First-principles data

NiAs-type CrSb [P63/mmc], (11-20) surface, 6.0 Å film | PBE | mean NN distance 2.694 angstrom | separation of the film's two opposite outermost atomic planes 3.996 angstrom | smallest interatomic separation 2.689 angstrom
RbAsF<sub>6</sub> (11-20) surface [R-3], 3.8 Å thick | r2SCAN | mean NN distance 1.885 angstrom | separation of the film's two opposite outermost atomic planes 2.655 angstrom | smallest interatomic separation 1.739 angstrom
BaSeS (010) surface [Cc], 9.9 Å thick | PBE | E<sub>vac</sub> − E<sub>CBM</sub> 3.14 eV
Mg2ZnCl6 [C2/m] | LDA | atomic volume 20.5 A^3/atom
LaPd2Ga3 [P6/mmm], neutral Pd-on-Ga antisite, 36-atom cell, from the pure elements | r2SCAN (remark: doubtful: it includes the strain energy of another functional's geometry) | defect formation enthalpy ΔH<sub>f</sub> -0.05 eV
CuZnO<sub>2</sub> (11-20) surface [P3m1], 4.8 Å thick | PBE+U (remark: doubtful: it includes the strain energy of another functional's geometry) | γ<sub>surf</sub> 0.94 J m-2
rock-salt HfN (001) surface [Fm-3m], 11.3 Å thick | PBE | work function φ 2.16 eV; vs observed: HfN (Fm-3m): work function 3.7 eV
MgSbSe<sub>3</sub> [R-3], nanosheet, thickness of 2 layers | PET-MAD-S 1.6+D3(BJ) (machine-learned potential) | energy of cleavage 0.34 J m-2
2H-BaCoO<sub>3</sub> | r2SCAN | magnetic moment 0.20 μB per atom
Li<sub>4</sub>Zn<sub>4</sub>As<sub>3</sub>P [P-43m] | PBE | atomic volume 17.3 A^3/atom
TiSn<sub>2</sub>S<sub>3</sub>Se<sub>3</sub> [R3], nanosheet, 1 layer thick | LDA (remark: doubtful) | E<sub>vac</sub> − E<sub>CBM</sub> 6.15 eV
Nb3VC2 [P3m1], (11-20) surface, 6.2 Å film | r2SCAN | γ<sub>surf</sub> 3.21 J m-2
CoB (100) surface [Pnma], 12.7 Å thick | rVV10 | work function φ 4.65 eV
TiMoCo [Ima2], zinc substitutional on cobalt, 1 out of 8 | r2SCAN | electronic density of states near the Fermi level (within about 0.4 eV) 0.990 states/eV per atom
ordered Ga<sub>0.25</sub>Al<sub>0.75</sub> (100) surface [P2<sub>1</sub>/m], 6.6 Å thick | PBEsol | work function φ 4.13 eV
Ge<sub>6</sub>STe<sub>5</sub> [P1], gallium substitutional on germanium (site 4 of 6), 1 out of 12 | AM05 (remark: doubtful: it includes the strain energy of another functional's geometry) | substitution energy -0.11 eV